According to PBEsol, the band of the O-H stretch of weakly hydrogen-bonded OH bonded to Hf and Si (one mode per cell) at the reacting site after the step O-HfI3* + NH3 → O-HfI2(NH2)* + HI (earlier: HfI4 binds at O-H and loses I as HI) on α-cristobalite SiO2(101) with 4.9 single silanols per nm² (1.6 nm² cell) (remark: such values missed their lab check in r2SCAN+rVV10; another conformer than in r2SCAN+rVV10; the product may have lower forms) has an ω_harm of 3472 1/cm.